Computed values

[BEEF-vdW] LaNi4Si (lanthanum nickel silicide) (Cmmm), Hf_{La} center, 1 out of 6: average DOS within approximately ±0.4 eV of the Fermi level = 0.626 states/eV per atom
[DFT-PBEsol] Mo2C (molybdenum carbide) (P-31m): average DOS within approximately ±0.4 eV of the Fermi level = 0.650 states/eV per atom
[DFT-PBEsol] Sc3PdAl3Si2 (scandium palladium aluminum silicide) (P31m), As_{Si} center, 1 out of 6 (remark: doubtful: the average over energy may be far from the value at the Fermi level itself, and can even change the other way): average DOS within approximately ±0.4 eV of the Fermi level = 0.461 states/eV per atom
[hybrid DFT (HSE06)] ZrTa4C5 (zirconium tantalum carbide) (I4/mmm), Ti_{Ta} center (site 2 of 2), 1 out of 20: average DOS within approximately ±0.4 eV of the Fermi level = 0.246 states/eV per atom
[hybrid DFT (HSE06)] Ca9In4N (calcium indium nitride) (P-1), N_{i}^× center, periodic cell with 28 atoms: average DOS within approximately ±0.4 eV of the Fermi level = 0.478 states/eV per atom
[TM] Ti4AuC2Sb (P-6m2), Au_{Sb}^× center, periodic cell with 32 atoms: average DOS within approximately ±0.4 eV of the Fermi level = 0.616 states/eV per atom
[DFT-PBEsol] Mo-Ru-Co compound MoRu10Co (R-3), Pd_{Co} center, 1 out of 4: average DOS within approximately ±0.4 eV of the Fermi level = 1.080 states/eV per atom
[r2SCAN+rVV10] Sc-Mn-Cd compound Sc2Mn3Cd4 (Fmmm): average DOS within approximately ±0.4 eV of the Fermi level = 0.710 states/eV per atom, near-EF spin polarization = -37.90 %, highest spin magnetic moment among all atomic sites = 3.819 μ_B